DFT results

DFT-PBEsol gives Zr substituting for Lu in LuCuIn in P31m (1 in 9) an average DOS within approximately ±0.4 eV of the Fermi level of 0.406 states/eV per atom.

SOGGA predicts that a neutral In vacancy defect (v$_{In}$) (site 4 of 5) in Ba$_{2}$AgIn$_{7}$ in P$\bar{4}$m2, #115 (30-atom cell) (remark: doubtful: a label or description may not fit the structure that was computed) has an average DOS within approximately ±0.4 eV of the Fermi level of 0.445 states/eV per atom.

optB88-vdW predicts that a neutral Pd-on-Zr antisite in Zr2PdSi2 in P4/mbm (40-atom cell) (remark: doubtful: the average over energy may be far from the value at the Fermi level itself, and can even change the other way) has an average DOS within approximately ±0.4 eV of the Fermi level of 0.456 states/eV per atom.

DFT-HSE06 predicts that Hf$_{3}$Ti$_{5}$N$_{8}$ in R$\bar{3}$m, #166 has an average DOS within approximately ±0.4 eV of the Fermi level of 0.308 states/eV per atom.

DFT-HSE06 gives a neutral Pd-on-Cu antisite (site 1 of 4) in Sc3PdCu8 in P3m1 (36-atom cell) an average DOS within approximately ±0.4 eV of the Fermi level of 0.462 states/eV per atom.

DFT-PBEsol predicts that neutral antisite Pt on the Al sublattice (Pt$_{Al}$) (8-fold site) in RuPtNi$_{2}$Al$_{2}$ in P4mm, #99 (24-atom cell) has an average DOS within approximately ±0.4 eV of the Fermi level of 0.864 states/eV per atom.

r2SCAN+SOC predicts that a Ge-on-In substitution (Ge$_{In}$) (11-fold site) in CaPtIn$_{5}$ in P4/mmm, #123 (1 in 20) has an average DOS within approximately ±0.4 eV of the Fermi level of 0.341 states/eV per atom.

DFT-PBEsol gives a Hf-on-Ca substitution (Hf$_{Ca}$) (next to 3 Ca, 1 Mg and 12 Pd) in Ca$_{3}$MgPd$_{8}$ in R3m, #160 (1 in 12) an average DOS within approximately ±0.4 eV of the Fermi level of 0.614 states/eV per atom.

rev-vdW-DF2 gives neutral antisite S on the Se sublattice (S$_{Se}$) (site 3 of 3) in Pt$_{3}$TeS$_{2}$Se$_{3}$ in Cm, #8 (27-atom cell) an average DOS within approximately ±0.4 eV of the Fermi level of 0.224 states/eV per atom.

HSEsol predicts that Ti$_{2}$PBi in P6$_{3}$/mmc, #194 has an average DOS within approximately ±0.4 eV of the Fermi level of 0.353 states/eV per atom.

HISS predicts that a neutral Hf vacancy defect (v$_{Hf}$) (site 1 of 2) in Hf$_{4}$Nb$_{2}$Al$_{3}$C$_{3}$ in C2/c, #15 (24-atom cell) has an average DOS within approximately ±0.4 eV of the Fermi level of 0.322 states/eV per atom.

DFT-PBEsol predicts that Mg$_{3}$Pd$_{4}$Al$_{2}$ in P$\bar{3}$m1, #164 has an average DOS within approximately ±0.4 eV of the Fermi level of 0.375 states/eV per atom.

DFT-HSE06 predicts that a Cd-on-Mg substitution (Cd$_{Mg}$) in Mg$_{2}$TiSn in P4/mmm, #123 (1 in 16) has an average DOS within approximately ±0.4 eV of the Fermi level of 0.423 states/eV per atom.

BLYP gives Ni substituting for Co in FeCoB2 in Amm2 (under +2% of biaxial strain in the (100) plane (on the ordered crystal's own axes), 16.7% Ni) an average DOS within approximately ±0.4 eV of the Fermi level of 0.630 states/eV per atom, a DOS spin polarization near E$_{F}$ of -17.35 %, a M$_{tot}$ per cell of 4.796 μ_B and a max. atomic spin moment m$_{s}$ of 0.965 μ_B.

optB88-vdW gives Mg$_{3}$Cu$_{8}$In in P3m1, #156 an average DOS within approximately ±0.4 eV of the Fermi level of 0.354 states/eV per atom.

vdW-DF-C09 predicts that a Ni-on-Nb substitution (Ni$_{Nb}$) in 1T-niobium(IV) sulfide (1 in 9) has an average DOS within approximately ±0.4 eV of the Fermi level of 0.510 states/eV per atom.

DFT-r2SCAN predicts that a neutral Ta vacancy defect (v$_{Ta}$) (next to 8 W) in Ta$_{4}$NbW$_{11}$ in P$\bar{4}$m2, #115 (32-atom cell) has an average DOS within approximately ±0.4 eV of the Fermi level of 0.553 states/eV per atom.

HISS gives MgRhPdGa in F$\bar{4}$3m, #216 an average DOS within approximately ±0.4 eV of the Fermi level of 0.297 states/eV per atom.

WC gives a neutral Te vacancy defect (v$_{Te}$) in Y$_{3}$AsTe$_{2}$ in P$\bar{3}$m1, #164 (54-atom cell) an average DOS within approximately ±0.4 eV of the Fermi level of 0.487 states/eV per atom.

DFT-PBEsol gives a neutral Ga vacancy defect (v$_{Ga}$) (site 3 of 3) in Y$_{2}$IrPd$_{3}$Ga$_{4}$ in P$\bar{4}$m2, #115 (30-atom cell) an average DOS within approximately ±0.4 eV of the Fermi level of 0.543 states/eV per atom.

SG4 predicts that a neutral Cu vacancy defect (v$_{Cu}$) (next to 3 Al, 10 Cu and 1 Ru) in RuNiCu$_{9}$Al in P3m1, #156 (36-atom cell) has an average DOS within approximately ±0.4 eV of the Fermi level of 0.680 states/eV per atom.

mBEEF gives B33 HfPt an average DOS within approximately ±0.4 eV of the Fermi level of 0.462 states/eV per atom.

r2SCAN+SOC gives a neutral Sb vacancy defect (v$_{Sb}$) (5-fold site) in Ca$_{2}$Rh$_{4}$InSb$_{3}$ in P$\bar{4}$m2, #115 (30-atom cell) an average DOS within approximately ±0.4 eV of the Fermi level of 0.550 states/eV per atom.

TM predicts that neutral antisite Se on the Sn sublattice (Se$_{Sn}$) in HgSnSe in Cmme, #67 (24-atom cell) (remark: doubtful: the cell's symmetry or starting geometry may have kept it from a lower structure) has an average DOS within approximately ±0.4 eV of the Fermi level of 0.266 states/eV per atom.